DFT results

AuAg₂Sn [P3m1] by RPBE => electronic density of states near the Fermi level (within about 0.2 eV) 0.304 states/eV per atom
VZr₂N₃ [P3̄m1] by PET-OMat-S (machine-learned potential) (remark: without LO-TO splitting) => maximum zone-center phonon frequency (no LO-TO splitting) 515 cm⁻¹
WTiN [R3m] by LDA => E_f -1.2 eV per atom
rock-salt strontium monosulfide, uniaxial strain ∥ [001]: +1% by HSE06@PBE => calculated smallest direct gap 3.990 eV; vs experiment: unstrained SrS (NaCl structure, Fm-3m): smallest direct gap 4.83 eV (2 K, at X)
HfSnO₄ [I4₁/amd] by r2SCAN => calculated band-gap energy 3.1 eV
YScGaN₃ [P3m1], lattice fixed to that of YScInN₃ by PBE+SOC => electron effective mass 0.39 m₀
rock-salt CaTe [Fm-3m], at 0.5 GPa by GW (G0W0 from PBE) => calculated smallest direct gap 3.938 eV
SiGeO₄ [Cmmm] by vdW-DF-C09 => V/N 9 Å³/atom